ScTiSi (space group P6̄2m, No. 189) / DFT (r2SCAN) / wavelength of the dip in reflectivity 580 nm / minimum reflectance of the dip 45 %
Ca3Au4Zn2Sn2 (space group P-3m1) / DFT (r2SCAN) / wavelength of the dip in reflectivity 470 nm / minimum reflectance of the dip 49 %
Sc4AsTe2S (space group P2/m) / DFT (r2SCAN) / wavelength of the dip in reflectivity 470 nm / minimum reflectance of the dip 27 %
ZrNb₂Ru₃ (space group Cmmm, No. 65) / DFT (r2SCAN) / wavelength of the dip in reflectivity 700 nm / minimum reflectance of the dip 52 %
Zr₄Rh₇Si₆ (space group Im3̄m, No. 229) / DFT (r2SCAN) / wavelength of the dip in reflectivity 570 nm / minimum reflectance of the dip 48 %
Rh₂Sn₃ (space group P6₃/mmc, No. 194) / DFT (r2SCAN) / wavelength of the dip in reflectivity 620 nm / minimum reflectance of the dip 46 %
Sc₃RhCu (space group Cmcm, No. 63) / DFT (r2SCAN) / wavelength of the dip in reflectivity 440 nm / minimum reflectance of the dip 32 %
Y₄CO₃ (space group P2/c, No. 13) / DFT (r2SCAN) / wavelength of the dip in reflectivity 510 nm / minimum reflectance of the dip 7 %
VMo₂ (space group Cmcm, No. 63) / DFT (r2SCAN) / wavelength of the dip in reflectivity 410 nm / minimum reflectance of the dip 54 %
PtGe2 (space group Pnnm) / DFT (r2SCAN) / wavelength of the dip in reflectivity 700 nm / minimum reflectance of the dip 40 %
MoPt₂ (space group Immm, No. 71) / DFT (r2SCAN) / wavelength of the dip in reflectivity 690 nm / minimum reflectance of the dip 60 %
NbNi₂Pd₃ (space group Cmmm, No. 65) / DFT (r2SCAN) / wavelength of the dip in reflectivity 600 nm / minimum reflectance of the dip 60 %
La4Ir2Pd (space group C2/m) / DFT (r2SCAN) / wavelength of the dip in reflectivity 500 nm / minimum reflectance of the dip 37 %
Ca3Cu4Sn4 (space group Immm) / DFT (r2SCAN) / wavelength of the dip in reflectivity 690 nm / minimum reflectance of the dip 40 %
Sr₃Ni₂Ge₃ (space group Cmcm, No. 63) / DFT (r2SCAN) / wavelength of the dip in reflectivity 700 nm / minimum reflectance of the dip 44 %
Ru₂Ir₃Zn (space group P4/mmm, No. 123) / DFT (r2SCAN) / wavelength of the dip in reflectivity 570 nm / minimum reflectance of the dip 67 %
TiRh₃Al₂ (space group P4/mmm, No. 123) / DFT (r2SCAN) / wavelength of the dip in reflectivity 520 nm / minimum reflectance of the dip 39 %
ScGe (space group Cmcm, No. 63) / DFT (r2SCAN) / wavelength of the dip in reflectivity 610 nm / minimum reflectance of the dip 40 %
BaAuSn4 (space group Cmcm) / DFT (r2SCAN) / wavelength of the dip in reflectivity 660 nm / minimum reflectance of the dip 62 %
ZrCuAgIn (space group F4̄3m, No. 216) / DFT (r2SCAN) / wavelength of the dip in reflectivity 410 nm / minimum reflectance of the dip 38 %
SrIr₃Si₂ (space group Imma, No. 74) / DFT (r2SCAN) / wavelength of the dip in reflectivity 560 nm / minimum reflectance of the dip 37 %
Sc₄AsPTe₂ (space group P2/m, No. 10) / DFT (r2SCAN) / wavelength of the dip in reflectivity 470 nm / minimum reflectance of the dip 31 %
LaPd₂B₂C (space group I4/mmm, No. 139) / DFT (r2SCAN) / wavelength of the dip in reflectivity 690 nm / minimum reflectance of the dip 33 %
WAs₂ (space group Cmc2₁, No. 36) / DFT (r2SCAN) / wavelength of the dip in reflectivity 500 nm / minimum reflectance of the dip 44 %